First-principles data

[PW91] monoclinic HfO2 (P21/c), (010) surface, 5.2 Å film (remark: doubtful: the cell's symmetry or starting geometry may have kept it from a lower structure): valence band maximum below the vacuum level = 4.0 eV